compound, symmetry, theory, lowest optical phonon at the zone centre (negative if imaginary) [cm⁻¹]
Zr₂TiS₃Se₃, No. 8, PET-OMat-S+D3(BJ) (machine-learned potential), 52.87